DFT results

Compound	Symmetry	Case	Method	Remark	Result
gaseous IrHF2	-	name: difluorohydridoiridium	ωB97X-D3(BJ)	-	zero-point energy 0.300 eV
α-Al<sub>2</sub>O<sub>3</sub>	#167	Al-site Mo	DD-RSH-CAM	a further charge may be stable	highest stable charge 3 e
amorphous InGaZnO<sub>4</sub> quenched at 3 K/ps	-	O atom (neighbours Zn at 2.04 Å (which has 4 O), Zn at 2.07 Å (5 O), In at 2.13 Å (5 O), In at 2.13 Å (6 O); 2.55 Å from the defect) at interstitial H (charge 0; as H on metal; nearest metals Zn at 1.7 Å, In at 2.4 Å, Ga at 2.5 Å, Ga at 2.6 Å and In at 3.0 Å)	HSE06 on r2SCAN geometries	a learned potential made the glass; this form is never the stable one in HSE06	isotropic ¹⁷O hyperfine coupling -16.7 MHz; principal ¹⁷O hyperfine value (smallest in size) -7.9 MHz; principal ¹⁷O hyperfine value (middle in size) -8.0 MHz; principal ¹⁷O hyperfine value (largest in size) -34.2 MHz
an O vacancy in amorphous In-Ga-Zn oxide (In:Ga:Zn = 3:1:2)	-	168-atom sample no. 3, Fermi level at the conduction band minimum, against ½O2	r2SCAN	a learned potential made the glass; not checked against measurements	formation energy at the most stable site (charge +2) 1.66 eV; formation energy at the most stable site (charge 0) 2.67 eV
pristine Ru(0001)	-	reaction Hf(NEtMe)4 → C12H31HfN4* + H* (by C-H scission; Hf(NEtMe)4 = tetrakis(ethylmethylamido)hafnium), 1.01 nm² periodic slab model	r2SCAN+rVV10	not checked against measurements	reaction energy (from the separated reactants to the adsorbed products) -4.43 eV
a-Si<sub>3</sub>N<sub>4</sub> with 4.3 NH<sub>2</sub>/nm² and 4.3 NH/nm²	-	etch step (*N)2(*NH)SiF + HF(g) → (*N)2SiF2 + *NH2 (HF breaking the Si-N back bond (to *NH)), central Si with r(Si–F) = 1.61 Å and r(Si–N) = 1.70, 1.78, 1.82 Å before reaction, scissile bond 1.70 Å, A<sub>cell</sub> = 1.16 nm²	RPBE//r2SCAN+rVV10	not checked against measurements; one patch of a glass that a learned potential made; one site of one small amorphous model; the surface is metastable, as it has a lower form	adsorption energy before reaction (negative if bound) -0.25 eV
unsupported 6-cation-layer HfO<sub>2</sub> (-111) slab cleaved from the monoclinic P21/c phase	-	bare, doped with 1 La for Hf and 1 interstitial H per 44 Å² cell, dopants in the second cation layer	one-shot HSE06 on r2SCAN+rVV10 orbitals and geometries	the same calculation in r2SCAN+rVV10 missed its lab check	segregation energy from the film's middle (negative if favorable) -0.111 eV per La
the reaction WO2Cl2* → WO2Cl* + Cl* on Si-terminated tetragonal WSi2(112)	-	-	harmonic transition-state theory on optB88-vdW//rev-vdW-DF2	the same calculation in rev-vdW-DF2 missed its lab check on barriers; it probably has a faster way to split	log10 of the forward rate constant in s⁻¹ (200 °C) 5.0; log10 of the forward rate constant in s⁻¹ (300 °C) 6.4; log10 of the forward rate constant in s⁻¹ (400 °C) 7.4; log10 of the backward rate constant in s⁻¹ (300 °C, per site at unit coverages) -0.8; log10 of the reaction probability per collision from the gas (300 °C) 0.0
bcc Mo asymmetric Σ75 (3 -4 0)/(2 -11 10) GB, 52.2° misorientation, with interstitial O	-	MLFF-screened site, rank 3 out of 142 counting from the most stable, areal solute concentration 0.67 atoms/nm²	r2SCAN	-	shortest O-Mo distance 2.00 Å; Bader charge of the O solute -1.21 e; Voronoi volume of the O solute 12.9 Å³
He–Ir pair (neutral atoms, isolated)	-	collision: head-on, energy: CM frame, electronic state: lowest found	scalar-relativistic ωB97M-V	not checked against measurements	distance of closest approach (at 300 eV) 0.4747 Å; distance of closest approach (at 1000 eV) 0.3015 Å; distance of closest approach (at 3000 eV) 0.1848 Å
bare TiN(100)	-	reaction [C2H5O]* + HfCl4 → Cl* + [C2H5O]HfCl3 at a full inhibitor layer of ethanol (bound by EtOH → C2H5O* + ½ H2; 6.7 per nm²), less one molecule per cell,, 1.78 nm² cell, gas at 10 Pa	transition-state theory on rev-vdW-DF2//r2SCAN+rVV10	not checked against measurements; from a constrained structure, not a true saddle; in the adsorbed product the ligand only bridges to the surface; the constraint may raise the top; the products lie above the transition state; with estimated vibrations	log10 of the reverse rate constant in s⁻¹ (250 °C) 2.3
non-crystalline In<sub>2</sub>O<sub>3</sub>	-	O atom (bonded to 4 In at 2.08 to 2.52 Å), quenched structure 2, no defects	HSE06 on r2SCAN geometries	such values missed their lab check; a learned potential made the glass	quadrupole coupling C_Q of ¹⁷O -3.78 MHz